With DFT-r2SCAN, we obtain for BiPbPt24Ni6 (P4/mmm, #123) an E_f of -0.06 eV/atom. Calculations on Ir2Ti (Cmcm, #63) with DFT-r2SCAN yield an E_f of -0.63 eV/atom. Calculations on BaZnO4 (I-42d, #122) with DFT-r2SCAN yield an E_f of -1.35 eV/atom. Calculations on Ba4As2Te (I-42d) with r²SCAN+rVV10 yield an E_f of -1.61 eV/atom. Calculations on TaAl4N5 (P3m1, #156) with DFT-r2SCAN yield an E_f of -1.43 eV/atom. With DFT-r2SCAN, we obtain for TiBa2PoO6 (Fm-3m, #225) an E_f of -2.67 eV/atom. Calculations on orthorhombic NiPrO3 with r²SCAN+U yield an E_f of -2.42 eV/atom. With DFT-r2SCAN, we obtain for perovskite VLaO3 (Pnma, #62) an E_f of -3.29 eV/atom.